DFT results

Q: What does r²SCAN+rVV10 give for a surface Al atom (bonded to 3 O, and to Si of the adsorbate; 0.5 Å above the adsorbate-free surface's top heavy atom) beside intact adsorbed SiH2 on Al₂O₃(0001) (α phase, clean surface) (areal coverage of 0.73 per square nanometer) (remark: at best metastable, as a reacted form is lower)?
A: The d_min(Al–O) is 1.71 Å, the d_max(Al–O) is 1.90 Å and the Al–Si bond length to the adsorbate is 2.32 Å.